DFT (PBEsol) gives KHg2-type SrAl₂ (r²SCAN geometry, a < c < b setting) an areal ballistic conductance for transport normal to the (001) plane of 0.178 ×10¹⁵ S/m², an areal ballistic conductance for transport normal to the (100) plane of 0.225 ×10¹⁵ S/m², an areal ballistic conductance for transport normal to the (010) plane of 0.149 ×10¹⁵ S/m², an areal ballistic conductance for transport normal to the (110) plane of 0.212 ×10¹⁵ S/m², an areal ballistic conductance for transport normal to the (101) plane of 0.220 ×10¹⁵ S/m² and an areal ballistic conductance for transport normal to the (011) plane of 0.172 ×10¹⁵ S/m². r2SCAN with spin–orbit coupling gives intermetallic SrPtSn (Pnma, #62) (r2SCAN-optimized geometry with lattice parameters b < a < c) an areal ballistic conductance for transport normal to the (111) plane of 0.321 ×10¹⁵ S/m². r2SCAN meta-GGA predicts that NbNiB (Cmcm) (r2SCAN structure, axes c < a < b) has an areal ballistic conductance for transport normal to the (111) plane of 0.522 ×10¹⁵ S/m². HSE06 hybrid DFT gives intermetallic LuAg₂ (I4/mmm, #139) (r2SCAN lattice parameters and atomic positions) an areal ballistic conductance for transport normal to the (001) plane of 0.431 ×10¹⁵ S/m², an areal ballistic conductance for transport normal to the (100) plane of 0.441 ×10¹⁵ S/m², an areal ballistic conductance for transport normal to the (110) plane of 0.483 ×10¹⁵ S/m², an areal ballistic conductance for transport normal to the (101) plane of 0.455 ×10¹⁵ S/m² and an areal ballistic conductance for transport normal to the (111) plane of 0.475 ×10¹⁵ S/m².